| compound | system | theory | remark | result |
|---|---|---|---|---|
| slab model of the monoclinic HfO2 (110) surface (P21/c, free-standing, 8 cation layers) | peroxide-type oxygen adsorption on both sides, 1 O per side per 38 Å² cell | one-shot HSE06 on r2SCAN+rVV10 orbitals and geometries | not checked against measurements; the k-mesh can miss a band edge | ionisation energy (mean of both faces) 7.23 eV; electron affinity (mean of both faces) 1.71 eV; calculated band gap (counting any surface states) 5.5 eV |
| a free-standing (111) film of 5 cation layers cut from polar orthorhombic (Pca21) ZrO2 | polar axis c, at -1.5% biaxial strain, bare | one-shot HSE06 on r2SCAN+rVV10 orbitals and geometries | this method missed its lab check; the k-mesh can miss a band edge | ionisation energy (from the bulk band edge, polarization's positive face) 7.09 eV; ionisation energy (from the bulk band edge, polarization's negative face) 9.06 eV |
| a free-standing (110) film of 8 cation layers cut from polar orthorhombic (Pca21) Hf0.5Zr0.5O2 | polar axis c, Hf and Zr in alternate planes, with 3 × (O added as a peroxide) on each face per 37 Å² cell | one-shot HSE06 on r2SCAN+rVV10 orbitals and geometries | this method missed its lab check; the k-mesh can miss a band edge | ionisation energy (from the bulk band edge, face with the higher vacuum level) 9.90 eV; ionisation energy (from the bulk band edge, face with the lower vacuum level) 9.49 eV |
| unsupported (11-20) nanosheet of 10 cation layers taken from the wurtzite polymorph of ZnO (P6_3mc) | 29 Å² surface cell, 1 O swapped for NH on each of the top and bottom faces | one-shot HSE06 on r2SCAN+rVV10 orbitals and geometries | not checked against measurements; sensitive to the arrangement of H; the k-mesh can miss a band edge | ionisation energy (mean of both faces) 6.29 eV; electron affinity (mean of both faces) 3.65 eV; calculated band gap (counting any surface states) 2.6 eV |
| unsupported (0001) nanosheet of 4 cation layers taken from the wurtzite polymorph of GaN (P6_3mc) | 2×2 in-plane cell, positive termination decorated with F⁻ and negative termination with H⁺, 3 of each per 35 Å² | r2SCAN+rVV10 | not checked against measurements; sensitive to the arrangement of H; the k-mesh can miss a band edge | ionisation energy (polarization's positive face) 7.61 eV; ionisation energy (polarization's negative face) 4.41 eV; electron affinity (polarization's positive face) 5.17 eV; electron affinity (polarization's negative face) 1.97 eV; calculated band gap (counting any surface states) 2.4 eV |
| freestanding (110)-oriented cubic fluorite CeO2 (Fm-3m) film 8 cation layers thick | clean film held at -2% biaxial lattice strain | one-shot HSE06 on r2SCAN+rVV10 orbitals and geometries | not checked against measurements; the k-mesh can miss a band edge | ionisation energy (mean of both faces) 5.59 eV |